DFT results

crystal	system	method	remark	result
bare Ru(0001)	reaction SiH3(NiPr2) → SiH2(NiPr2)* + H* (SiH3(NiPr2) = (diisopropylamino)silane), 1.01 nm² cell, gas at 10 Pa	transition-state theory on optB88-vdW//r2SCAN+rVV10	r2SCAN+rVV10 missed its lab check on sticking probabilities; a lower, reacted state exists; an upper limit; no saddle was found; other bonds change too	log10 of the net rate per site in s⁻¹ at 150 °C, for this reaction in the absence of competing ones 4.3; log10 of the net rate per site in s⁻¹ at 250 °C, for this reaction in the absence of competing ones 4.3; log10 of the net rate per site in s⁻¹ at 350 °C, for this reaction in the absence of competing ones 4.3; log10 of the net rate per site in s⁻¹ at 450 °C, for this reaction in the absence of competing ones 4.2
amorphous HfO₂ surface bearing 6.7 OH groups per nm²	reaction Hf(NMe2)4 → HfC8H24N4(H)* (in which the surface's O-H bond parts, with what it took from the surface in brackets; Hf(NMe2)4 = tetrakis(dimethylamido)hafnium) at a full inhibitor layer of methoxytrimethylsilane (bound by SiMe3(OMe) + H* → SiC3H9* + CH4O; 2.5 per nm²), less one molecule per cell,, 1.19 nm² surface unit cell, gas-phase pressure of 10 Pa	transition-state theory on rev-vdW-DF2//r2SCAN+rVV10	not checked against measurements; from a constrained structure, not a true saddle; one patch of a glass that a learned potential made; the product can fall back, so it assumes a further step that takes 1 s; with estimated vibrations	log10 of the net rate per site in s⁻¹ at 150 °C, for this reaction in the absence of competing ones -9.9; log10 of the net rate per site in s⁻¹ at 250 °C, for this reaction in the absence of competing ones -12.0; log10 of the net rate per site in s⁻¹ at 350 °C, for this reaction in the absence of competing ones -13.4
amorphous SiO2 with 4.1 OH per nm²	reaction O-H* + SiH4 → O-SiH3* + H2, 1.45 nm² cell, gas at 10 Pa	transition-state theory on optB88-vdW//r2SCAN+rVV10	r2SCAN+rVV10 missed its lab check on sticking probabilities; one patch of a glass that a learned potential made; the slab has a lower form	log10 of the net rate per site in s⁻¹ at 150 °C, for this reaction in the absence of competing ones -11.3; log10 of the net rate per site in s⁻¹ at 250 °C, for this reaction in the absence of competing ones -9.0; log10 of the net rate per site in s⁻¹ at 350 °C, for this reaction in the absence of competing ones -7.3; log10 of the net rate per site in s⁻¹ at 450 °C, for this reaction in the absence of competing ones -6.2
NH₂/NH-terminated amorphous Si₃N₄ (4.3 NH₂/nm², 4.3 NH/nm²)	reaction N-H* + butanal → N-(butanal·H)*, 1.16 nm² surface unit cell, gas-phase pressure of 10 Pa	transition-state theory on HSE06-D3(BJ)//r2SCAN+rVV10	r2SCAN+rVV10 missed its lab check on sticking probabilities; includes a surface proton's move; its edge-sharing tetrahedra may be unusually reactive; one patch of a glass that a learned potential made; the product can fall back, so it assumes a further step that takes 1 s; the slab has a lower form; with estimated vibrations	log10 of the net rate per site in s⁻¹ at 150 °C, for this reaction in the absence of competing ones -12.5; log10 of the net rate per site in s⁻¹ at 250 °C, for this reaction in the absence of competing ones -12.9; log10 of the net rate per site in s⁻¹ at 350 °C, for this reaction in the absence of competing ones -13.2; log10 of the net rate per site in s⁻¹ at 450 °C, for this reaction in the absence of competing ones -13.3